First-principles data

formula; space group; system; theory; remark; result
Cs₂PuCl₆ (dicesium plutonium hexachloride); P3̄m1, trigonal; +0.8% (112̄0) biaxial strain; r2SCAN meta-GGA; -; "maximum spin magnetic moment on a single atom 3.850 μ_B; strain energy 0.330 meV per atom; direction-averaged in-plane stress σip (positive for tension) 0.198 GPa"
Al₃BN₂P₂; P4̄m2, tetragonal; -; r2SCANh; -; calculated energy band gap 1.23 eV
Ca₂AgAlTe₄; I4̄2m, tetragonal; -; r2SCAN meta-GGA; -; calculated energy band gap 2.00 eV
ordered Rb₂Se₀.₅Te₀.₅; P4/mmm, tetragonal; -; DFT (PBEsol); doubtful; orientationally averaged effective hole mass (harmonic average) 2.392 mₑ
Zr₂TiPtSi₄; Pm, monoclinic; -; HSE06 hybrid DFT; doubtful: it includes the strain energy of another functional's geometry; ΔHf -0.74 eV/atom
HfZrPtSe₆; P3m1, trigonal; -; HSE06 hybrid DFT; -; calculated energy band gap 0.56 eV
Nb₂S₅; P2₁/m, monoclinic; -; rVV10; -; largest normal-mode wavenumber at the simulation cell's Brillouin-zone center 512.4 cm^-1
Sr₂C₃; Pnnm, orthorhombic; -; r2SCAN meta-GGA; -; static dielectric constant κ 10.8